First-principles data

## SrNb2Pt2 [I4/mmm]
DFT-r2SCAN results
DOS near EF (about ±0.2 eV): 1.023 states/eV per atom

## CdSnSe2 [P4/mmm], on the lattice of CdHgSe2
LDA (VWN) results
DOS near EF (about ±0.2 eV): 0.203 states/eV per atom
average electron speed at the Fermi level: 7.523 10⁵ m/s